First-principles data

ordered PtS₁.₅Se₀.₅, atomically thin sheet; GFN1-xTB (tight binding); theoretical largest gap near E_F: 1.271 eV; theoretical occupied-unoccupied gap: 1.271 eV
Pb₅SnSSe₅ (P1, No. 1); rSCAN; theoretical largest gap near E_F: 0.467 eV; theoretical occupied-unoccupied gap: 0.467 eV
SrCa₂ZnO₄ (Cmcm, No. 63); vdW-DF3-opt1; theoretical largest gap near E_F: 2.999 eV; theoretical occupied-unoccupied gap: 2.999 eV
Ga2Al2PAs3 (Cm), B substituting for Ga (site 1 of 3), 12.5% B; DD-RSH-CAM; theoretical largest gap near E_F: 1.948 eV; theoretical occupied-unoccupied gap: 1.948 eV
In₂GaAl₃P₆ (Pm, No. 6); HSE06; theoretical largest gap near E_F: 2.202 eV; theoretical occupied-unoccupied gap: 2.202 eV
Ba3Sn2O7 (P2/m); HSE06; theoretical largest gap near E_F: 3.473 eV; theoretical occupied-unoccupied gap: 3.473 eV
ScAlO₃ perovskite, Se(O) defect (site 2 of 2), 1 in every 24 substituted; DD-RSH-CAM; theoretical largest gap near E_F: 6.708 eV; theoretical occupied-unoccupied gap: 6.708 eV
orthorhombic CdP₂; DD-PBE0; theoretical largest gap near E_F: 2.017 eV; theoretical occupied-unoccupied gap: 2.017 eV; vs experiment: CdP2 (phase not stated): band gap = 2.02 eV